r²SCAN predicts that NiAs-type MgTe has a modulus of rigidity of 24 GPa and a Young's modulus of elasticity of 62 GPa.
harmonic phonons in HSE06 (as a correction to r2SCAN's, with PBEsol+U's Born charges) predicts that VO in Pmmn (element: V) has an rms vibrational amplitude of vanadium along a single axis at 0 K with the HSE06 hybrid functional of 0.038 Å and an rms vibrational amplitude of vanadium along a single axis at 298 K with the HSE06 hybrid functional of 0.059 Å.
Boltzmann equation in PET-MAD, on a structure that the potential relaxed and DFT didn't gives NaHgSb in Pbca (temperature: 300) a mean ratio of phonon linewidth to phonon frequency at 300 K from the Boltzmann equation with MLIP force constants of 12.10 %.
r²SCAN gives NaSbSe2 (110) in C2/c an IP of 4.3 eV.
r²SCAN predicts that ScNiZnAl in F-43m has an incompressibility of 120 GPa.
HSE predicts that Na2WO3(TeO3) in P2_13 has a calculated bandgap of 4.9 eV.
r²SCAN gives TlIn3Te4 in I422 an incompressibility of 23 GPa.
phonons alone in r2SCAN, at 300 K predicts that YNi4B in P6/mmm (spin-orbit: if heavy) has a phonon contribution to the electrical resistivity at 300 K at the r2SCAN level, with any spin-orbit coupling (SOC) correction included of 18.23 uOhm cm and an electron mean free path λ at 300 K (r2SCAN, with any SOC correction) of 9.5 nm.
r2SCAN+rVV10 gives Sr3InAs3 (001) in Pnma an E_surf of 0.7 J/m².
GGA-PBEsol predicts that Rb3Cu5Se5 (100) in C222_1 has a work function of 3.7 eV.
the Boltzmann equation for a metal (r2SCAN, scaled by Ziman's formula, with PBEsol's spin-orbit correction) predicts that HfTiN2 in P4/mmm has a r2SCAN Ziman electron-phonon resistivity at 77 K, SOC-corrected where applicable of 3.08 uOhm cm.
r2SCAN+U, of the electrons alone, at long wavelengths predicts that Nb3V5O20 in P4/n has a refractive index n of 2.270 and a Δn of 0.360.
the bands' velocities (r2SCAN, with PBEsol's spin-orbit correction) gives Ta2CP in P6_3/mmc (spin-orbit: if heavy) a plasma frequency ωp (r²SCAN, with any spin-orbit correction) of 5.45 eV.
r²SCAN gives YAlO3 perovskite a r2SCAN Boltzmann-transport lattice thermal conductivity κl along the best-conducting direction at 300 K of 12.29 W/(m K) and a r2SCAN-calculated κph/CLTE at T = 300 K of 1.63 MW/m.
r²SCAN gives Li2PdH4 in I4/mmm a formation energy from the elements of -0.3 eV atom⁻¹.
PBE0 with 15% exact exchange predicts that CaMg5Ta2O2N6 in Pm (share: 15) has a PBE0 gap (15% EXX) of 2.83 eV.